{"formula": "La6IrO12", "sg": "R-3, No. 148", "case": "ε_[0001] = +1.6%, uniaxial", "xc": "DFT-PBEsol", "lowest zone-center optical phonon frequency (negative if imaginary) [cm-1]": 84.23}
{"formula": "HfCu4Al", "sg": "F-43m", "xc": "DFT-PBEsol", "lowest zone-center optical phonon frequency (negative if imaginary) [cm-1]": 87.40, "electron-phonon coupling constant λ": 0.358, "electron mean free path at 300 K [nm]": 5.346}
{"formula": "Al4SbN3", "sg": "P2_1, No. 4", "xc": "DFT-r2SCAN", "lowest zone-center optical phonon frequency (negative if imaginary) [cm-1]": 99.65}
{"formula": "BaCo2SbAs", "sg": "I4mm, No. 107", "xc": "DFT-PBEsol", "lowest zone-center optical phonon frequency (negative if imaginary) [cm-1]": 92.61}
{"formula": "zircon-type BTaO4", "xc": "DFT-r2SCAN", "lowest zone-center optical phonon frequency (negative if imaginary) [cm-1]": 162.0, "average lattice thermal conductivity at 300 K [W/(m K)]": 47.77, "κ_L (⊥ c, 300 K) [W/(m K)]": 44.60, "isotropic average of the lattice thermal conductivity tensor at 300 K in the absence of isotopic disorder [W/(m K)]": 47.93}
{"formula": "Sr2Nb2Se7", "sg": "Cmc2_1, No. 36", "xc": "DFT-PBEsol", "lowest zone-center optical phonon frequency (negative if imaginary) [cm-1]": -76.74}
{"formula": "Ba2InO3Br", "sg": "P4/nmm, No. 129", "xc": "DFT-r2SCAN", "lowest zone-center optical phonon frequency (negative if imaginary) [cm-1]": 38.28, "⟨ε_∞⟩": 3.975, "zero-frequency electronic refractive index (directional average)": 1.994}
{"formula": "MgPtCuIn", "sg": "F-43m", "xc": "DFT-PBEsol", "lowest zone-center optical phonon frequency (negative if imaginary) [cm-1]": 87.70}